Simulation summary

SrCaN [R3m] by PBEsol => minimum eigenvalue of the electron-phonon resistivity tensor ρe-ph at 300 K 7.47 μΩ-cm, maximum-to-minimum directional resistivity ratio 12.03, phonon-limited electrical resistivity at 77 K from the Ziman formula 1.21 μΩ-cm, relative temperature coefficient of the electron-phonon resistivity, d(ln ρ)/dT, at 300 K 0.40 % per K, electron mean free time in the Drude model at 300 K 66.4 fs, plasma frequency (PBEsol) 2.62 eV
BiGeSbO6 [P312] by HSE06 => calculated Eg 3.7 eV
Ni2Hf2SeS3 [P3m1] by HSE06 => calculated minimum direct band gap 1.10 eV
Hf2AuBe2 [I4/mmm] by r²SCAN => formation energy from the elements 0.1 eV atom⁻¹
Cs2Sb2B2O7 [P-3m1] by r²SCAN+rVV10 => density 5.11 g cm⁻³, energy relative to the most stable decomposition products 35 meV atom⁻¹, energy of cohesion 5.11 eV atom⁻¹
KNa3Cl4 [Pm-3m] by r²SCAN => magnetization M 0.0 Bohr magnetons per atom
TlPbAs [P-3m1] by r²SCAN+rVV10 => cell volume per atom 29 Å^3/atom
CsClF [I4/mmm] by r²SCAN => density 3.61 g cm⁻³, energy relative to the most stable decomposition products -20 meV atom⁻¹, energy of cohesion 2.96 eV atom⁻¹
Ba2GeI6 [P31m] by r²SCAN+rVV10 => formation energy from the elements -1.5 eV atom⁻¹
SrTiTa2S6 [P-31m] by r²SCAN, for the best-conducting or the mean polarisation => lowest plasmon energy ħω_p (highest-conductivity or averaged polarization) 18.81 eV
Nb2ReRu [Fm-3m] by anisotropic Eliashberg theory in PBEsol => superconducting critical temperature Tc (anisotropic Migdal–Eliashberg) 11.8 K
K2Li2SrP2 [R-3m] by r²SCAN+rVV10 => cell volume per atom 25 Å^3/atom
Bi2SnTe2F [P-3m1] by r²SCAN => calculated Eg 0.2 eV
ThTeS [Pnma] by r²SCAN+rVV10 => formation energy from the elements -2.0 eV atom⁻¹
PbCl2-type tin(II) chloride by r²SCAN+rVV10 => density 4.01 g cm⁻³, energy relative to the most stable decomposition products -232 meV atom⁻¹, energy of cohesion 3.25 eV atom⁻¹ [measured: density = 3.95 g/cm³ (given as specific gravity), cohesive energy = 3.13 eV per atom (heats of formation)]
Sc2Ga3N5 [P3m1] by r²SCAN => density 5.27 g cm⁻³, energy relative to the most stable decomposition products 123 meV atom⁻¹, energy of cohesion 5.19 eV atom⁻¹
LaAl2Si2 [P-3m1] by PBEsol, fully quasi-harmonic => mean linear thermal expansion coefficient at 300 K (full QHA, PBEsol) 10.3 ×10⁻⁶ K⁻¹
K2CdI2F2 [I4/mmm] by vdW-DF3-opt2 => magnetization M 0.0 Bohr magnetons per atom
Sc2(CN2)3 [P63/mcm] by r²SCAN => density 2.29 g cm⁻³, energy relative to the most stable decomposition products 29 meV atom⁻¹, energy of cohesion 6.26 eV atom⁻¹
BaPtBi3 [I4mm], wavelength: 633, thickness: 10 by PBEsol => CIE b* 0.00, C* value in CIELAB colour space 4, planar-surface αs 41 %, visible light transmittance of a film 10 nm thick 26 %, width of the photon-energy range with indefinite permittivity 0.00 eV, polarization-dependent reflectance difference (633 nm) 3 points
TaS [P-6m2] by PBEsol => logarithmic average phonon frequency ω_log 16.1 meV, λL (clean limit) 38 nm, clean-limit coherence length 68 nm, superconducting gap variation over the Fermi surface 60 %, product λ⟨ω²⟩ of EPC constant and mean square phonon frequency 437 meV²
K3AuPo2 [R-3c], start: r²SCAN by G₀W₀@r²SCAN => minimum direct gap from r²SCAN-based G₀W₀ 3.25 eV, minimum direct gap minus fundamental gap from G0W0 on top of r2SCAN 0.26 eV
SrCu2Ge2 [I4/mmm] by r²SCAN, for the best-conducting or the mean polarisation => lowest plasmon energy ħω_p (highest-conductivity or averaged polarization) 13.86 eV
Ti4HgInC2 [P-6m2] by PBEsol => intrinsic resistivity at 300 K 15 μΩ-cm